Calculated properties

BaHfAs2O8 (C2/m); SevenNet-0 (machine-learned potential); G_VRH: 29.56 GPa; Young's modulus (Voigt–Reuss–Hill average): 73.90 GPa; Poisson's ratio (Voigt–Reuss–Hill average): 0.250; polycrystalline longitudinal sound velocity: 4.239 km s⁻¹; polycrystalline transverse sound velocity: 2.447 km s⁻¹; Debye temperature derived from elastic moduli: 316.8 K
NbNiTi (#107); SevenNet-0 (machine-learned potential); G_VRH: 21.83 GPa; Young's modulus (Voigt–Reuss–Hill average): 62.70 GPa; elastic stiffness coefficient c11: 195.0 GPa; elastic stiffness coefficient c12: 157.5 GPa; elastic stiffness coefficient c13: 145.8 GPa; elastic stiffness coefficient c33: 193.1 GPa
Ca₂OS (#166); PET-OMat-S (machine-learned potential); G_VRH: 42.48 GPa; Young's modulus (Voigt–Reuss–Hill average): 106.5 GPa; elastic stiffness coefficient c11: 121.6 GPa; elastic stiffness coefficient c12: 55.60 GPa; elastic stiffness coefficient c13: 39.58 GPa; elastic stiffness coefficient c33: 135.4 GPa
Sc2TiGaO (P4/mmm); SevenNet-0 (machine-learned potential) (remark: doubtful: it relaxed to a cell whose proportions differ from the given one's by over 8%); G_VRH: 52.47 GPa; Young's modulus (Voigt–Reuss–Hill average): 133.3 GPa; elastic stiffness coefficient c11: 207.8 GPa; elastic stiffness coefficient c12: 50.32 GPa; elastic stiffness coefficient c13: 50.45 GPa; elastic stiffness coefficient c33: 159.0 GPa
BaIr₂O₆ (#162); PET-OMat-S (machine-learned potential); G_VRH: 34.18 GPa; Young's modulus (Voigt–Reuss–Hill average): 90.81 GPa; elastic stiffness coefficient c11: 181.1 GPa; elastic stiffness coefficient c12: 106.9 GPa; elastic stiffness coefficient c13: 50.90 GPa; elastic stiffness coefficient c33: 92.13 GPa
Pd₃SrZn₂ (#191); SevenNet-l3i5 (machine-learned potential); G_VRH: 36.08 GPa; Young's modulus (Voigt–Reuss–Hill average): 96.12 GPa; elastic stiffness coefficient c11: 132.1 GPa; elastic stiffness coefficient c12: 61.45 GPa; elastic stiffness coefficient c13: 78.48 GPa; elastic stiffness coefficient c33: 173.4 GPa
Ti2Ni5Pd (C222); EAM (force field); G_VRH: 27.84 GPa; Young's modulus (Voigt–Reuss–Hill average): 77.82 GPa; Γ-point frequency of the computational cell's topmost phonon branch: 326.3 cm-1; energy relative to the composition-weighted average of TiPd₃ and TiNi₃ in their I4/mmm forms: 32.14 meV atom⁻¹; Poisson's ratio (Voigt–Reuss–Hill average): 0.398; polycrystalline longitudinal sound velocity: 4.551 km s⁻¹
CdI₄Li₂ (#65); DFT-PBEsol; G_VRH: 11.21 GPa; Young's modulus (Voigt–Reuss–Hill average): 27.95 GPa; Γ-point frequency of the computational cell's topmost phonon branch: 270.6 cm-1; Poisson's ratio (Voigt–Reuss–Hill average): 0.246; polycrystalline longitudinal sound velocity: 2.578 km s⁻¹; polycrystalline transverse sound velocity: 1.495 km s⁻¹
Ca3Ni2O5 (Immm); DFT-PBEsol (remark: doubtful); G_VRH: 79.16 GPa; Young's modulus (Voigt–Reuss–Hill average): 198.8 GPa; Poisson's ratio (Voigt–Reuss–Hill average): 0.256; polycrystalline longitudinal sound velocity: 7.275 km s⁻¹; polycrystalline transverse sound velocity: 4.167 km s⁻¹; Debye temperature derived from elastic moduli: 609.4 K
Cd₄SSeTe₂ (#156); DFT-PBEsol; G_VRH: 14.30 GPa; Young's modulus (Voigt–Reuss–Hill average): 38.95 GPa; elastic stiffness coefficient c11: 66.78 GPa; elastic stiffness coefficient c12: 38.84 GPa; elastic stiffness coefficient c13: 33.79 GPa; elastic stiffness coefficient c33: 75.28 GPa
GeNiSi (#31); PET-OMat-S (machine-learned potential); G_VRH: 41.35 GPa; Young's modulus (Voigt–Reuss–Hill average): 111.0 GPa; Poisson's ratio (Voigt–Reuss–Hill average): 0.342; polycrystalline longitudinal sound velocity: 5.358 km s⁻¹; polycrystalline transverse sound velocity: 2.623 km s⁻¹; Debye temperature derived from elastic moduli: 358.2 K
La₆MoO₁₂ (#148); MACE-MPA-0 (machine-learned potential); G_VRH: 47.23 GPa; Young's modulus (Voigt–Reuss–Hill average): 125.0 GPa; elastic stiffness coefficient c11: 177.6 GPa; elastic stiffness coefficient c12: 94.58 GPa; elastic stiffness coefficient c13: 80.59 GPa; elastic stiffness coefficient c33: 190.1 GPa
Hg₃MgSe₄Te₂Zn₂ (#8); SevenNet-l3i5 (machine-learned potential); G_VRH: 14.02 GPa; Young's modulus (Voigt–Reuss–Hill average): 37.72 GPa; Γ-point frequency of the computational cell's topmost phonon branch: 251.1 cm-1; energy relative to the composition-weighted average of MgZn₅Se₄Te₂ and MgHg₅Se₄Te₂ in their P31m forms: 2.242 meV atom⁻¹; Poisson's ratio (Voigt–Reuss–Hill average): 0.345; polycrystalline longitudinal sound velocity: 3.094 km s⁻¹
Al₂Ga₂NSb₃ (#8); PET-OMat-S (machine-learned potential); G_VRH: 25.08 GPa; Young's modulus (Voigt–Reuss–Hill average): 65.68 GPa; Poisson's ratio (Voigt–Reuss–Hill average): 0.309; polycrystalline longitudinal sound velocity: 4.286 km s⁻¹; polycrystalline transverse sound velocity: 2.252 km s⁻¹; Debye temperature derived from elastic moduli: 259.8 K
HfPtSi (Pnma); DFT-PBEsol; G_VRH: 111.2 GPa; Young's modulus (Voigt–Reuss–Hill average): 283.5 GPa; Poisson's ratio (Voigt–Reuss–Hill average): 0.275; polycrystalline longitudinal sound velocity: 5.036 km s⁻¹; polycrystalline transverse sound velocity: 2.807 km s⁻¹; Debye temperature derived from elastic moduli: 371.2 K
N₄NbTa₂Ti (#25); PET-OMat-S (machine-learned potential); G_VRH: 211.4 GPa; Young's modulus (Voigt–Reuss–Hill average): 516.8 GPa; Poisson's ratio (Voigt–Reuss–Hill average): 0.222; polycrystalline longitudinal sound velocity: 7.397 km s⁻¹; polycrystalline transverse sound velocity: 4.420 km s⁻¹; Debye temperature derived from elastic moduli: 660.5 K